DFT results

Compound & Symmetry & Case & Functional & Remark & Result & lab value \\
\hline
monoclinic Hf3 S5 Te1 & #8 & 2D sheet, 2 ML & PBE+D3(BJ) & - & work function 4.96 eV & - \\
orthorhombic Cr1 N3 Ti2 & #71 & - & PET-OMat-S (machine-learned potential) & - & volume 9.3 Å³/atom & - \\
In3GaTe4 & I-42m & - & DFT-PBEsol & - & formation energy -0.26 eV/atom & - \\
monoclinic Mo2 W3(100) surface & #12 & film thickness 19.5 Å & DFT-PBEsol & - & work function 4.41 eV & - \\
tetragonal La3 P1 Te2(110) surface & #139 & film thickness 6.3 Å & DFT-PBEsol & - & mean distance to the nearest neighbour 2.970 Å; distance between the film's outermost nuclei 3.694 Å; shortest distance between two atoms 2.833 Å & - \\
triclinic Cd8 Hg1 S2 Se10 Zn3 & #1 & - & RPBE & doubtful: it includes the strain energy of another functional's geometry & formation energy -0.63 eV/atom & - \\
tetragonal Al1 Ga4 P5(100) surface & #119 & film thickness 5.8 Å & PBE+D3(BJ) & - & ionization potential 5.44 eV & - \\
orthorhombic HfZrO4 (HZO) & #59 & - & rev-vdW-DF2 & - & computed band gap 4.18 eV & - \\
rhombohedral Ge1 S2 Sb2 Te2 & #160 & 2D sheet, layer count 1 & rVV10 & - & cleavage energy 0.39 J/m2 & - \\
galena (lead sulfide) & #225 & - & DFT-PBE & - & computed smallest direct gap 0.305 eV & smallest direct gap = 0.41 eV (rocksalt, 300 K, direct) \\
tetragonal LiGaS2 (lithium thiogallate) & #122 & - & SevenNet-0 (machine-learned potential) & - & lowest optical phonon at the zone centre (negative if imaginary) 107.5 cm⁻¹ & - \\
ilmenite-type magnesium metastannate(0001) surface & #148 & film thickness 18.6 Å & HSE06@PBE & - & computed band gap 4.74 eV & MgSnO3 (phase not stated): optical gap = 3.38 eV (film, direct allowed, spray-deposited from 1:1 Mg:Sn solution, annealed at 500 C, Tauc plot) \\
potarite (PdHg) & #123 & - & DFT-r2SCAN & doubtful: it includes the strain energy of another functional's geometry & formation energy -0.16 eV/atom & formation enthalpy = -11.3 kcal/mol \\
cubic Ge3N4 (germanium nitride) & #220 & Sb_Ge center, 1 of 12 replaced & MACE-MPA-0 (machine-learned potential) & - & substitution energy 2.13 eV & - \\
tetragonal Co2 O5 Sr2 & #123 & N_O center (site 2 of 2), doped with 5% nitrogen & DFT-PBEsol & - & lattice constant a 5.437 Å; lattice constant c 3.648 Å; mean distance from the doped site to its 2 nearest neighbours 1.774 Å; change in volume per atom 0.354 % & - \\
monoclinic Sn1 Ta1 Te4 & #10 & - & PBE+D3(BJ) & - & lattice constant a 6.284 Å; lattice constant b 3.772 Å; lattice constant c 7.419 Å; density 7.662 g/cm³; mean distance to the nearest neighbour 2.819 Å; β of the conventional cell 93.41 ° & - \\